First-principles data

| crystal | space group | system | experiment | theory | result |
|---|---|---|---|---|---|
| BeB2O4 | No. 148 | - | - | G0W0@r²SCAN, before the exciton | theoretical Eg (G0W0, no excitonic correction) 10.95 eV |
| dimolybdenum carbide (Mo2C) | No. 162 | (10-11) surface | Mo2C (phase not stated): work function 4.74 eV | DFT (r2SCAN) | work function Φ 3.7 eV |